Computed values

monoclinic ZrO2, vacancy-Ga pair (V_O–Ga_Zr), charge +2, spin 1/2, on the O site with 3 Zr at a mean 2.09 Å, about C1 symmetry, nucleus: Zr with 7 O at 2.04 to 2.30 Å, 4.47 Å from the atom with the most spin by r2SCAN on HSE06 geometries → e²qQ/h (⁹¹Zr) -24.9 MHz, site spin magnetisation (Voronoi-cell integration) 0.001 electrons
InSb (F-43m) with Ge on 3.12% of the In sites (4.5×10²⁰ cm⁻³), periodic array of neutral dopants, at the undoped r2SCAN+rVV10 lattice by DFT-r2SCAN (remark: not checked against measurements) → change in the Fermi level's height above the CBM on including SOC (rigid bands of the undoped host filled with as many electrons) -0.122 eV
F-43m BP with [Si_P] = 1.3×10²¹ cm⁻³ (3.12% of P sites), periodically repeated neutral dopants, lattice constants fixed at the undoped r2SCAN values, no SOC by TASK on r2SCAN geometries (remark: the same calculation in HSE06 missed its lab check) → calculated energy gap change of the dopant-free host with an equal number of holes in a homogeneous neutralizing background 0.020 eV, hole effective mass from the plasma frequency (undoped host in jellium, same p) 0.374 m_0, bare plasma frequency ω_p of the pristine host at equal hole density in a uniform neutralising background 2.22 eV
dissociation of adsorbed CH3NH2 into adsorbed CH2NH2 and H on the Si/Ti-terminated Ti5Si3(0001) surface by r2SCAN+rVV10//rev-vdW-DF2 (remark: the same calculation in rev-vdW-DF2 missed its lab check; run without spin, with rev-vdW-DF2's change with spin added; the program warned about an electronic state) → activation barrier relative to the adsorbed reactant 0.59 eV, energy of the activated complex relative to the reactant in the gas phase -0.94 eV
2H-MoSe2, Fe-for-Mo substitution by DD-RSH-CAM (remark: less sure for a partly filled d or f shell; a charge may not be stable; this method missed its lab check) → (2−/4−) charge transition level above the VBM 1.17 eV, (2−/4−) charge transition level below the CBM 0.21 eV
Al(CH3CH(CH2)CH3)2 adsorbed on Al/Cu-terminated η2-CuAl(001) (axes b < c < a) by RPBE//rev-vdW-DF2 (remark: the same calculation in rev-vdW-DF2 missed its lab check) → formation energy referenced to solid Al and gas-phase CH4 and H2 6.48 eV
gaseous VCp(OH)⁺, triplet, cation of: (cyclopentadienyl)(hydroxo)vanadium by ωB97M-V//ωB97X-D3(BJ) (remark: the singlet is spin-contaminated, so the true gap is probably about twice this) → singlet–triplet electronic energy gap (E_S − E_T) 0.40 eV
Nb at the coincidence-lattice interface between Ru(0001) and Al-terminated α-Al2O3(0001), optimal segregation site, A = 0.76 nm² per solute, coincidence lattice of 3:1 surface meshes, azimuthal rotation 30°, Al2O3 strained by -1.6% and -1.6% by DFT-r2SCAN (remark: an idealized interface, with no sites tried inside the Al2O3) → r_min(Nb–Ru) measured from the solute 2.63 Å, Q_Bader(Nb solute) 1.37 e, Voronoi volume of the Nb solute 14.0 Å^3
HfZrO4 (P-1), As on O's site, an ordered alloy, on the 2i site with 1 Hf + 2 Zr + 1 O neighbours at a mean 2.20 Å by DD-RSH-CAM → d_min(As–O), q = +7 1.74 Å, off-centre displacement of the As atom at charge +7 2.61 Å, off-centre displacement of the As atom at charge +3 1.87 Å
amorphous 1:3:6 indium-gallium-zinc oxide, O atom (bonded to 1 Ga and 3 Zn; 3.33 Å from the defect) at interstitial H (charge -1; as a hydroxyl; nearest metals Ga at 2.5 Å, Zn at 2.7 Å, Ga at 2.8 Å, Zn at 2.9 Å and In at 2.9 Å) by HSE06 on r2SCAN geometries (remark: such values missed their lab check; a learned potential made the glass; metals trap two of the electrons, and in HSE06 such forms are almost never as stable as charge +1; includes a lasting rearrangement of the glass) → C_Q (e²qQ/h) of ¹⁷O 2.31 MHz
zinc-blende InP (F-43m), In on P's site, charge +3, spin 1/2, about Cs symmetry, nucleus: In with 4 P at 2.54 to 2.58 Å, 6.51 Å from the atom with the most spin, mean of 2 alike by DFT-HSE06 (remark: this charge is never the stable one; the isotropic part lacks core polarization) → isotropic hyperfine coupling constant a_iso for ¹¹⁵In 18.4 MHz, anisotropic ¹¹⁵In hyperfine interaction constant b (A∥ = a + 2b) 2.49 MHz
MgO (100) surface, no adsorbates, reaction MgCl2(PEt3)* + PEt3(g) → MgCl2(PEt3)2* at a top Mg atom (originally bonded to 5 O), lateral cell area of 1.41 nm² by r2SCAN+rVV10 (remark: not checked against measurements; a state may be metastable; crowded by its periodic images) → reaction energy of the ligand uptake step -0.66 eV
Int-1 on the aqueous F⁻ pathway breaking the Si-Ge bond of the cluster Si(GeH3)(OH)F-GeH3 (model of SiGe), 3 further explicit waters, etchant at 1 mol/L, associative path; at this point: adduct by ωB97M-V/SMD//B3LYP-D4 → Si–Ge(leaving group) Wiberg bond index 0.89, IAO-derived charge of the silicon center 1.26 e, IAO partial charge of the leaving germanium atom 0.12 e
A-type La2O3, Zr-for-La substitution, charge 0, spin 1/2, about Cs symmetry, nucleus: O with 1 Zr at 2.17 Å and 3 La at 2.47 to 2.59 Å, 2.17 Å from the atom with the most spin by DFT-HSE06 (remark: this charge is never the stable one) → smallest-magnitude principal value of the ¹⁷O hyperfine tensor -10.6 MHz, intermediate-magnitude principal value of the ¹⁷O hyperfine tensor -10.7 MHz, largest-magnitude principal value of the ¹⁷O hyperfine tensor -15.4 MHz, core spin-polarisation contribution to A_iso(¹⁷O) 0.61 MHz
Rh(C2H4)2(O2C5H7) adsorbed on CH3-precovered Rh(211) at 5.6 CH3 nm⁻², 1.78 nm² cell, acac: acetylacetonate by rev-vdW-DF2 (remark: this method missed its lab check on clean surfaces; it binds differently on the clean surface) → ΔΔE_ads vs. clean surface (positive = weaker binding) 1.82 eV
cleavage of the Al–As bond by aqueous OH⁻ in the AlCl2(H2O)-AsH2 cluster model of AlAs, 3 extra explicit H2O, [etchant] = 1 M, hydrolysis pathway by ωB97M-V/SMD//B3LYP-D4 (remark: this method missed its lab check; includes the metal's uptake of water; the metal may hold too few waters) → electronic energy ΔE of the prereaction complex referenced to the free reactants -148.5 kJ mol⁻¹, electronic energy of the first transition state relative to the separated reactants (Al-As breaks) -107.7 kJ/mol, electronic energy of the intermediate relative to the separated reactants (with the bond broken and no new group other than water on the metal) -128.8 kJ/mol, second-step (H transfer) transition-state electronic energy relative to the reactants at infinite separation -124.3 kJ mol⁻¹, ΔE_elec of the product complex vs. separated reactants -209.0 kJ mol⁻¹